Computed values

LAK on r2SCAN geometries run on indium zinc oxide (amorphous, 5 In per 1 Zn), In atom (bonded to 5 O; to 4 O without the defect; 3.12 Å from the defect) at interstitial H (charge -1; as H on metal; nearest metals Zn at 1.7 Å, In at 2.2 Å, In at 2.4 Å, Zn at 3.1 Å and In at 3.1 Å) (remark: such values missed their lab check, which had only other elements; a learned potential made the glass; usually not the lowest form at this charge; includes a lasting rearrangement of the glass) finished: nuclear quadrupole interaction constant C_Q(¹¹⁵In) = -54 MHz
LAK on r2SCAN geometries run on indium gallium oxide (amorphous, 3 In per 1 Ga), In atom (bonded to 5 O at 2.11 to 2.38 Å), non-defective cell, melt-quench realization 7 (remark: such values missed their lab check, which had only other elements; a learned potential made the glass; the sign means little, as η is near 1) finished: nuclear quadrupole interaction constant C_Q(¹¹⁵In) = 159 MHz
r2SCAN with semicore states run on indium gallium oxide (amorphous, 2 In per 1 Ga), In atom (bonded to 6 O at 2.05 to 2.32 Å), non-defective cell, melt-quench realization 4 (remark: such values missed their lab check, which had only other elements; a learned potential made the glass) finished: nuclear quadrupole interaction constant C_Q(¹¹⁵In) = -209 MHz